With GFN1-xTB (tight binding), we obtain for In6P4SbAs in #6 a frequency of the highest optical mode at Γ in the computed cell of 343.2 1/cm.

With GGA-PBEsol, we obtain for O substituting for F (site 3 of 3) in CaVF5 in C2/c (1 in 20) a total magnetic moment per cell of 7 μB and a highest spin moment of any atom of 1.574 μB.

With HSEsol, we obtain for MoCrAsP3 in #8 a density of states within about 0.4 eV of the Fermi energy of 0.148 states/eV per atom and a ΔH_mix relative to MoCrAs4 (Cm) and MoCrP4 (Cm) of 39.58 meV/atom.

With PET-OMat-S (machine-learned potential), we obtain for ZrCuAl(10-10) surface in #189 (slab thickness = 22.7 Å) a specific surface energy of 1.87 J/m^2.

Calculations on a neutral vacancy on the N sublattice (next to 1 Ge and 3 Si) in SnGe2Si3N8 in #166 (28 atoms/cell) with r²SCAN yield an average outward displacement of the defect's nearest neighbors of 0.054 Å and a largest displacement of a host atom of 0.095 Å.

With BEEF-vdW, we obtain for a substitutional P impurity at the N site (site 4 of 4) in In5GaN6 in #146 (on 1 of 12 sublattice sites) a ΔE_sub of 0.35 eV.

Calculations on Np2Rh2In(100) surface in #127 (slab thickness = 11.2 Å) with GGA-PBEsol yield a magnetization M of 1.40 Bohr magnetons per atom.

With SG4, we obtain for La4InGa2 in #166 a density of states within about 0.4 eV of the Fermi energy of 0.982 states/eV per atom.

With LDA, we obtain for an atomically thin sheet of ScIBr in #11 (2L) (remark: doubtful: the cells may differ in a second way, such as a distortion that only some of them made, so their differences needn't come from the stated change) a density of states within about 0.2 eV of the Fermi energy of 0.731 states/eV per atom.

Calculations on La3Rh2InGa2 in #38 with r²SCAN (remark: doubtful: the reference from which the result counts may be unsound) yield a ΔH_mix relative to La3Rh2In3 (P-62m) and La3Rh2Ga3 (P-62m) of -7.343 meV/atom.

With PBEsol+DMFT, we obtain for SrFe12O19 in P63/mmc a largest long-lived d-shell local moment in the paramagnetic state of 4.706 μB and a maximum instantaneous local moment of a d shell of 4.732 μB.

Calculations on Fe2AsPSe2 in #4 with HSE06 yield an average electron effective mass of 3.41 m_0.

Calculations on BaCuSn3(100) surface in #107 (slab thickness = 7.3 Å) with GGA-PBEsol yield an average distance from each atom to its closest neighbor of 2.812 Å, a film thickness measured between the outermost atomic centers of 5.054 Å and a shortest interatomic distance of 2.534 Å.

With optB88-vdW, we obtain for Zr substituting for Y in YIr2Si2 in Cmme (1 in 6) a density of states within about 0.4 eV of the Fermi energy of 0.454 states/eV per atom.

Calculations on Pb2OF2(100) surface in #137 (slab thickness = 8.2 Å) with LDA yield a computed energy gap of 3.48 eV.

With HSE06, we obtain for a film, in (110) orientation, of AuAg4 (roughly 9 Å in thickness, a {210} face of the cubic parent, outermost silver substituted with palladium) a computed energy gap of 0.00 eV.